Computed values

PBEsol (partly with r2SCAN force constants) + T-matrix and Boltzmann transport gives the Mo$_{Si}$ defect in 4H-SiC (P6$_3$mc, No. 186) (polytype 4H, Si k-site, defect charge +1, spin S = 1/2, no carrier-phonon scattering, N$_{def}$ = 1×10²⁰ cm⁻³, orientational average) (remark: the same calculation in r2SCAN missed its lab check on dopants that give free carriers; the defect's scattering is probably a little low; leaves out scattering by the defect's spin or reorientation; rough, as its electronic state depends on the k-points; the force constants are rough; sensitive to a small gap between the defect's levels) a lattice thermal conductivity κ$_L$ at 200 K of 228 W m⁻¹ K⁻¹, a lattice thermal conductivity κ$_L$ at 400 K of 112 W m⁻¹ K⁻¹ and a lattice thermal conductivity κ$_L$ at 600 K of 78.2 W m⁻¹ K⁻¹.